DFT results

Task: estimate the GGA-PBEsol result for Fe3Ir4 (I4/mmm).
Answer: Drude plasma energy ħω_p in the majority-spin channel 4.1 eV, majority-spin electronic density of states N_↑(E_F) 0.57 per eV per atom, EPC constant λ (majority spin) 0.66, λ_tr (majority spin) 0.69, Drude plasma energy ħω_p in the minority-spin channel 4.2 eV and minority-spin density of states at the Fermi level 0.70 per eV per atom

Task: estimate the PBEsol + spin-orbit coupling result for Ti3Mn2Pt (P4/mmm).
Answer: TCR at room temperature 0.38 % per K, specific electrical resistance at 77 K 3.0 micro-ohm cm, resistivity of a 8 nm nanowire along the most favorable of the three axes at room temperature 36 micro-ohm cm, electronic mean free path λ at room temperature weighted by contribution to the current 11 nm, Drude scattering time τ at room temperature 21 fs and electronic heat conductivity λ_e at room temperature by the Wiedemann–Franz–Lorenz law 32 W/m-K

Task: estimate the r²SCAN result for YScO2Te (P21/m) (at 300 K).
Answer: phonon frequency below which 50% of the heat is carried 57 1/cm and phonon frequency below which 90% of the heat is carried 205 1/cm

Task: estimate the r2SCAN+U+rVV10 and HSE06 result for TlFeBr3 (Pnma).
Answer: frequency of the strongest IR mode 141 1/cm, integrated intensity of the strongest infrared absorption band 147 km/mol, total IR intensity 593 km/mol and highest polar longitudinal optical phonon frequency 232 1/cm